First-principles data

Within HISS, the (11-20) surface plane of lanthanum cobalt aluminum oxide (La2CoAlO6) (R-3) (5.4 Å thick layer) is found to have a largest spin moment on one atom of 3.122 μB.